At the rev-vdW-DF2 level, the reaction CH4* → CH3* + H* on Mo(321) precovered with 5.4 C per nm² (1.11 nm² cell) (remark: not checked against measurements; the surface itself rearranges; the layer rearranges into a lower form than its reference; the layer has a lower arrangement that the search missed) shows a reaction energy with each species adsorbed separately of -1.18 eV.

At the optB88-vdW//rev-vdW-DF2 level, SiH<sub>2</sub>I* → SiH<sub>2</sub>* + I* on the Si-terminated CoSi<sub>2</sub>(111) surface (remark: not checked against measurements) shows a reaction energy with each species adsorbed separately of -0.30 eV.

According to RPBE//rev-vdW-DF2, the reaction CH2CHCHCHCCH* → CHCHCHCHCCH* + H* on Al-terminated θ-CuAl2(001) (remark: not checked against measurements) has a reaction energy with each species adsorbed separately of -0.02 eV.

At the rev-vdW-DF2 level, SiH<sub>2</sub>N(C(CH<sub>3</sub>)(NCH<sub>3</sub>))(CH<sub>3</sub>)* → Me-amd* + SiH<sub>2</sub>* on the Ru(0001) surface (Me-amd: N,N'-dimethylacetamidinate) (remark: not checked against measurements) shows a reaction energy with each species adsorbed separately of -0.13 eV.

According to RPBE//r2SCAN+rVV10, the reaction O-H* + Hf(NO3)4 → O-Hf(NO3)3* + HNO3 on TiN(111), with a full layer of O in the places of the next N, and H on one O in three (0.93 nm² cell) (remark: not checked against measurements; the gaseous product is hardly bound there) has a reaction energy with the products still adsorbed, referenced to the separated reactants of 1.60 eV.

According to rev-vdW-DF2//r2SCAN+rVV10, the reaction [C4H12NSi]* + Ru(C6H6)(chd) → [C4H12NSi]Ru(C6H6)* + chd (Ru(C6H6)(chd) = (benzene)(1,3-cyclohexadiene)ruthenium) at a full inhibitor layer of bis(dimethylamino)dimethylsilane (bound by SiMe2(NMe2)2 + H* → SiC4H12N* + C2H7N; 0.7 per nm²) on methylated amorphous SiO<sub>2</sub> as a model for SiOCH, with 2.8 Si–CH<sub>3</sub> nm⁻² and 1.4 OH nm⁻² (supercell area of 1.45 nm²) (remark: not checked against measurements; one patch of a glass that a learned potential made; the slab may have a lower form) has a ΔE, separated reactants → separated products of 2.18 eV.

According to optB88-vdW//r2SCAN+rVV10, the reaction O-H* + HfCp2Me2 → O-Hf(C5H5)2Me* + CH4 (HfCp2Me2 = bis(cyclopentadienyl)dimethylhafnium) at a full inhibitor layer of acetylacetone (enol) (bound by Hacac + OH* → C5H7O2* + H2O; 3.3 per nm²), less one molecule per cell, on amorphous HfO<sub>2</sub> film surface with an areal OH density of 6.7/nm² (supercell area of 1.19 nm²) (remark: not checked against measurements; one patch of a glass that a learned potential made) has a reaction energy with the products still adsorbed, referenced to the separated reactants of 0.25 eV.

At the RPBE//rev-vdW-DF2 level, the reaction WH2Cp2* + H* → WHCp2* + H2* on W(110) (remark: this method puts whole depositions too far uphill) shows a reaction energy with each species adsorbed separately of 0.78 eV.

According to r2SCAN+rVV10//rev-vdW-DF2, the reaction Mo(N(CH3)2)3(NH2)* → Mo(N(CH3)2)3(NH)* + H* on Mo/N-terminated β-Mo2N(001) (remark: this method puts whole depositions too far uphill) has a reaction energy with each species adsorbed separately of -0.43 eV.

According to rev-vdW-DF2, the surface step CH<sub>3</sub>C(C)C(CH)CH<sub>3</sub>(ads) → CH<sub>3</sub>C(C)CCH<sub>3</sub>(ads) + CH(ads) on CsCl-structured RuSi(110) with mixed Ru/Si termination (remark: not checked against measurements) has a reaction energy with each species adsorbed separately of 0.35 eV.

According to r2SCAN+rVV10//rev-vdW-DF2, the reaction H2* + I* → HI* + H* on Si-terminated hexagonal MoSi2(10-11) (remark: not checked against measurements; the surface itself rearranges) has a reaction energy with each species adsorbed separately of 0.88 eV.

At the optB88-vdW//rev-vdW-DF2 level, the reaction SiCH2CHCH2* → CH2CHCH2* + Si* on Si-terminated MnP-type RhSi(011) (axes b < a < c) (remark: not checked against measurements) shows a reaction energy with each species adsorbed separately of -0.05 eV.

At the optB88-vdW//rev-vdW-DF2 level, the reaction CH2CHC(O)CHCC* + O* → CHCHC(O)CHCC* + OH* on Rh(211) (remark: not checked against measurements) shows a reaction energy with each species adsorbed separately of 0.00 eV.

According to HSE06-D3(BJ)//r2SCAN+rVV10, the reaction SiH2CH3* + H* → SiH2* + CH4(g) (elimination from an adsorbed fragment; the group's CH3 leaves with the other site's H) at the two atoms of one dimer (Si-SiH2CH3 and Si-H) on H-terminated Si(001)-(2×1) except at the reaction site (surface supercell of 2.36 nm²) (remark: not checked against measurements) has a best-site reaction energy, products separated of 1.16 eV.

At the PBE0-D3(BJ) on r2SCAN+rVV10 geometries level, the reaction Si-Si + H2 → Si-H + H-Si of one molecule with one Si-Si bond in amorphous hydrogenated silicon carbide (a-SiC:H) containing 42 at.% hydrogen (Si<sub>40</sub>C<sub>44</sub>H<sub>60</sub> model) (single site chosen for a low-energy TS: bond length 2.4 Å, Si under attack bound to 3 C and 1 Si, departing Si bound to 3 C and 1 Si with angles of 96°, 101° and 118° to that bond) (remark: the same calculation in r2SCAN+rVV10 missed its lab check on reaction energies; the glass is a bond-switching model) shows a reaction energy ΔE referenced to the isolated molecule and the bare glass, negative if favorable of 0.15 eV.

At the optB88-vdW//rev-vdW-DF2 level, the elementary step SiClI* → SiCl* + I* at the Co/Si-terminated (100) surface of CoSi (remark: not checked against measurements) shows a reaction energy with each species adsorbed separately of 0.03 eV.

At the rev-vdW-DF2 level, the elementary step CH<sub>3</sub>CHCH<sub>2</sub>* → CH<sub>3</sub>CCH<sub>2</sub>* + H* at the Al/Rh-terminated (110) surface of RhAl (remark: not checked against measurements) shows a reaction energy with each species adsorbed separately of 0.39 eV.

At the rev-vdW-DF2 level, CH<sub>3</sub>O_ads → CH<sub>3</sub>_ads + O_ads on silicon-terminated TiSi<sub>2</sub>(111) with the C54 structure (remark: not checked against measurements) shows a reaction energy with each species adsorbed separately of -0.94 eV.

At the r2SCAN+rVV10//rev-vdW-DF2 level, the surface reaction Ni(CH<sub>3</sub>C(O)CC(CH<sub>3</sub>)O)(ads) → Ni(ads) + CH<sub>3</sub>C(O)CC(CH<sub>3</sub>)O(ads) on NiAl(110), Al/Ni-terminated (remark: this method puts whole depositions too far uphill) shows a reaction energy with each species adsorbed separately of 0.36 eV.

At the r2SCAN+rVV10//rev-vdW-DF2 level, SiCl<sub>2</sub>I<sub>2</sub>* → SiClI<sub>2</sub>* + Cl* on the Si-terminated TaSi<sub>2</sub>(10-12) surface (remark: not checked against measurements) shows a reaction energy with each species adsorbed separately of -1.41 eV.

According to optB88-vdW//rev-vdW-DF2, the SiHI* → SiI* + H* step on the Ni-terminated δ-Ni<sub>2</sub>Si(100) slab (axes b < a < c) (remark: not checked against measurements; a bond is so stretched that an adsorbate may be little more than its pieces) has a reaction energy with each species adsorbed separately of 0.16 eV.

At the r2SCAN+rVV10//rev-vdW-DF2 level, chlorine transfer from adsorbed SiHCl to the Si-terminated TiSi(210) surface (b < c < a setting) to form adsorbed SiH (remark: not checked against measurements) shows a reaction energy with each species adsorbed separately of 0.05 eV.

According to RPBE//rev-vdW-DF2, Ta((CH<sub>3</sub>)<sub>3</sub>CNH)(NH<sub>2</sub>)* dissociation to Ta(NH<sub>2</sub>)* + (CH<sub>3</sub>)<sub>3</sub>CNH* on ε-TaN(10-11) (N-terminated) (remark: this method puts whole depositions too far uphill) has a reaction energy with each species adsorbed separately of 0.15 eV.

At the HSE06-D3(BJ)//r2SCAN+rVV10 level, the etch step *ZrF4 + *O + HF(g) + H2O(g) → *ZrF4-F + *O-H + H2O(g) (HF splitting its H-F bond over ZrF4 and O, with H2O as the proton's relay) on fluorinated monoclinic ZrO2(-111), with 18.0 F per nm² (at a site with one Zr that starts bonded to O at 1.97, O at 1.99, O at 2.24, F at 2.02, F at 2.07, F at 2.16 and F at 2.36 Å, 1.33 nm² cell) (remark: not checked against measurements; an adsorbed atom ends beneath the surface; other bonds change too; the surface is metastable, as it has a lower form) shows a reaction energy from separated reactants to separated products at the most favorable site found of 0.19 eV.